DFT results

Pd located at the Σ7 (321)[-111] symmetrical tilt grain boundary in body-centred cubic Mo, 0.93 nm² per solute atom
functional: r²SCAN
remark: this method missed its lab check
min E_seg vs. substitutional solute in bulk Mo (E_seg < 0: segregation favored): -1.12 eV